Simulation summary

* a free-standing (010) film of 6 cation layers cut from antipolar orthorhombic (Pbca) Hf0.5Zr0.5O2, indexed on a 10.0 × 5.2 × 5.1 Å cell, Hf and Zr in alternate planes, with 2 × (O replaced by NH) on each face per 51 Å² cell: r2SCAN+rVV10 (remark: not checked against measurements; sensitive to the arrangement of H) size of the vacuum-level shift from one face to the other 0.16 eV